Simulation summary

r2SCAN meta-GGA gives LaMnRhGe2 (I-4m2) a second-order elastic constant C11 of 182 GPa, a second-order elastic constant C12 of 67.2 GPa, a second-order elastic constant C13 of 74.8 GPa, a second-order elastic constant C33 of 166 GPa, a second-order elastic constant C44 of 72.0 GPa and a second-order elastic constant C66 of 60.1 GPa. r2SCAN meta-GGA gives LaAg2BiS4 (P2/m) a second-order elastic constant C44 of 16.9 GPa, a second-order elastic constant C55 of 12.9 GPa, a second-order elastic constant C66 of 15.0 GPa, a second-order elastic constant C15 of 2.6 GPa, a second-order elastic constant C25 of -7.0 GPa and a second-order elastic constant C35 of -5.7 GPa.